We ran PBEsol on NiCu6Zn (space group P4/mmm) (+0.75% biaxial strain in the (001) plane) and found that its electronic density of states near the Fermi level (within about 0.2 eV) is 0.354 states/eV per atom, its strain energy is 0.301 meV per atom and its mean in-plane stress σ∥ (positive = tensile) is 0.864 GPa.